crystal; system; functional; remark; standard Gibbs energy change at 25 °C [kJ/mol]
aqueous conversion of [Bi(NH2OH)(H2O)7]³⁺ (dodecahedral, singlet, ligand bound by 1 O on N, protonated at amine N) to [Bi(NH2OH)(H2O)6]³⁺ (capped trigonal prismatic, singlet, ligand bound by 1 O on N, protonated at amine N); "balanced by liquid water; ligand, in any protonation state: hydroxylamine"; ωB97M-V/SMD//B3LYP-D4 with 12 explicit outer waters and a learned potential's vibrations; "not checked against measurements; unsure by about 10 kJ/mol"; 17.0
aqueous conversion of [Fe(C2H3N3)(H2O)5]³⁺ (octahedral, sextet, ligand bound by 1 ring N, protonated at ring N) to [Fe(C2H4N3)(OH)(H2O)4]³⁺ (octahedral, sextet, ligand bound by 1 ring N, protonated at ring N ×2); "balanced by liquid water; ligand, in any protonation state: 1,2,4-triazole"; LC-ωPBE-D3(BJ)/SMD//B3LYP-D4 with no outer waters; not checked against measurements; 3.4